| Crystal | System | Theory | Remark | Result |
|---|---|---|---|---|
| pristine Co(0001) | C atom (in C10H8Co; bonded to H, 2 C and Co; one of 8 alike) of reacted CoCp2 (split into C10H8Co (on Co) and 2 × H (on Co)), at a coverage of 1.19/nm² | r²SCAN ΔSCF on r²SCAN+rVV10 geometries | not checked against measurements; other products may be lower | C 1s binding energy shift relative to C bonded to 4 H in gas-phase CH₄, with the work function of the adsorbate-free surface added -1.26 eV; initial-state C 1s binding energy shift (vs. C bound to 4 H in gaseous CH₄, work function of the adsorbate-free surface added) 2.85 eV; relaxation contribution to the C 1s chemical shift relative to C bonded to 4 H in the free CH₄ molecule, after addition of the adsorbate-free substrate's work function -4.11 eV |
| pristine (0001) facet of α-phase Al₂O₃ | C atom (bonded to N and 3 C; one of 2 alike) of intact adsorbed SiH2(NHtBu)2, at a coverage of 0.73/nm² | HSE06 ΔSCF on r²SCAN+rVV10 geometries | not checked against measurements; partly dissociated, with a bond stretched by over 18%; a bond of the surface opens | core-level C 1s binding-energy shift (relative to C bonded to N and 3 C in gaseous SiH2(NHtBu)2) -0.26 eV |
| α-cristobalite SiO₂(101) surface with 4.9 single silanol groups per nm² | C atom (bonded to H and 2 C; one of 3 alike) of intact adsorbed MgCp2, at a coverage of 0.61/nm² | HSE06 ΔSCF on r²SCAN+rVV10 geometries | not checked against measurements; partly dissociated, with a bond stretched by over 18% | C 1s XPS chemical shift vs. C bonded to H, 2 C and Mg in gaseous Cp2Mg -0.82 eV |
| OH-terminated amorphous HfO₂ (6.7 OH nm⁻²) | C atom (bonded to O and 2 C; one of 2 alike) of intact adsorbed acetylacetone (enol), at a coverage of 0.84/nm² | r²SCAN ΔSCF on r²SCAN+rVV10 geometries | not checked against measurements; one small patch, and a learned potential made the glass; less sure, as electrons probably drifted into a level that the hole pulls down | C 1s core-level shift relative to C bonded to O and 2 C in gas-phase Hacac (heavy-atom neighbors at 1.25, 1.43 and 1.50 Å) -0.57 eV; final-state (screening) part of the C 1s shift (relative to C bonded to O and 2 C in gaseous Hacac, 1.25, 1.43 and 1.50 Å from its heavy neighbours) -1.42 eV |
| Ru(0001) surface with a 1/4 ML p(2×2) oxygen adlayer in hcp hollow sites | C atom (in C2H5; bonded to 3 H and C) of reacted RuCpEt(CO)2 (split into C7H5O2Ru (on Ru) and C2H5 (on Ru)), at a coverage of 0.99/nm² | r²SCAN ΔSCF on r²SCAN+rVV10 geometries | not checked against measurements; other products may be lower | core-level C 1s binding-energy shift (relative to C bonded to 3 H and C in gaseous RuCpEt(CO)2, after adding the adsorbate-free surface's work function) -0.75 eV; initial-state part of the C 1s shift (relative to C bonded to 3 H and C in gaseous RuCpEt(CO)2, after adding the adsorbate-free surface's work function) 1.19 eV; final-state (screening) part of the C 1s shift (relative to C bonded to 3 H and C in gaseous RuCpEt(CO)2, after adding the adsorbate-free surface's work function) -1.94 eV |
| pristine W(110) | C atom (in C5H15N2Si; bonded to 3 H and N; one of 4 alike) of reacted SiMe2(NMe2)2 (split into C5H15N2Si (on W) and CH3 (on W)), at a coverage of 0.88/nm² | PBEsol ΔSCF on r²SCAN+rVV10 geometries | not checked against measurements; other products may be lower; the hole is probably overscreened in this small cell; a charge-transfer final state, so the main line may lie higher | vacuum-referenced C 1s binding-energy shift (work function of the adsorbate-free surface added) vs. gas-phase SiMe2(NMe2)2 (C bonded to 3 H and N) -0.01 eV |
| dimerized Si(100) (2×1) with a monolayer of H, one on each dimer atom | C atom (in C2H5; bonded to 2 H and C, and to Si of the surface) of reacted C2H4 (turned into C2H5 (with H from the slab, on Si)), at a coverage of 0.85/nm² | r²SCAN ΔSCF on r²SCAN+rVV10 geometries | not checked against measurements; other products may be lower | C 1s binding energy shift relative to C bonded to 2 H and C in gas-phase C₂H₄ -2.06 eV; initial-state C 1s CLS vs. C with 2 H and one C as nearest neighbors in C₂H₄ vapor 0.27 eV; final-state contribution to the C 1s core-level shift relative to C bonded to 2 H and C in gas-phase C₂H₄ -2.33 eV |
| Mo(110) slab with a p(2×1) array of O adatoms in threefold-coordinated hollows (½ monolayer) | C atom (bonded to 3 H and N; one of 3 alike) of intact adsorbed NMe3, at a coverage of 0.89/nm² | PBEsol ΔSCF on r²SCAN+rVV10 geometries | not checked against measurements | core-level C 1s binding-energy shift (relative to C bonded to 3 H and N in gaseous NMe3, after adding the adsorbate-free surface's work function) -0.70 eV |
| H-terminated Si₀.₅Ge₀.₅(100)-(2×1) (one H per dimer atom) | C atom (in C5H11O2; bonded to 4 C) of reacted tBuCOOH (turned into C5H11O2 (with H from the slab, on Si)), at a coverage of 0.82/nm² | PBEsol ΔSCF on r²SCAN+rVV10 geometries | not checked against measurements; one random arrangement of the alloy; other products may be lower | core-level C 1s binding-energy shift (relative to C bonded to 4 C in gaseous tBuCOOH) -1.39 eV |
| pristine Ir(111) | C atom (in C5H5; bonded to H and 2 C, and to Ir of the surface; C-C 1.49 Å, C-surface Ir 2.11 Å) of the adsorbed product of the step RuCp2 → Ru(C5H5)* + C5H5*, at a coverage of 0.98/nm² | PBEsol ΔSCF on r²SCAN+rVV10 geometries | not checked against measurements; the product may have lower forms | ΔBE(C 1s) vs. C bonded to H, 2 C and Ru in RuCp2(g) after adding Φ of the adsorbate-free surface -0.51 eV |
| InGaZnO₄ (amorphous, bare surface) | C atom (in CH3; bonded to 3 H, and to O of the surface) of reacted AlMe2Cl (split into CH3AlCl (on O) and CH3 (on O)), at a coverage of 0.86/nm² | r²SCAN ΔSCF on r²SCAN+rVV10 geometries | not checked against measurements; one small patch, and a learned potential made the glass; other products may be lower | C 1s XPS chemical shift vs. gas-phase Al(CH3)2Cl (its C bonded to 3 H and Al) 2.67 eV; initial-state part of the C 1s shift (relative to C bonded to 3 H and Al in gaseous AlMe2Cl) 3.31 eV; final-state (screening) part of the C 1s shift (relative to C bonded to 3 H and Al in gaseous AlMe2Cl) -0.64 eV |
| bare Rh(111) | C atom (in C4H10AlO; bonded to 3 H and C; one of 2 alike) of reacted AlMe2(OiPr) (split into C4H10AlO (on Rh) and CH3 (on Rh)), coverage 1.01 per nm² | r²SCAN ΔSCF on r²SCAN+rVV10 geometries | not checked against measurements; other products may be lower | core-level C 1s binding-energy shift (relative to C bonded to 3 H and C in gaseous AlMe2(OiPr), after adding the adsorbate-free surface's work function) -0.87 eV; initial-state part of the C 1s shift (relative to C bonded to 3 H and C in gaseous AlMe2(OiPr), after adding the adsorbate-free surface's work function) 1.29 eV; final-state (screening) part of the C 1s shift (relative to C bonded to 3 H and C in gaseous AlMe2(OiPr), after adding the adsorbate-free surface's work function) -2.16 eV |
| bare RuAl(110) | C atom (in C4H4S; bonded to H and 2 C, and to Al and Ru of the surface) of reacted thiophene (rearranged), coverage 1.00 per nm² | RPBE ΔSCF on r²SCAN+rVV10 geometries | not checked against measurements; other products may be lower | core-level C 1s binding-energy shift (relative to C bonded to H and 2 C in gaseous thiophene, after adding the adsorbate-free surface's work function) -1.23 eV |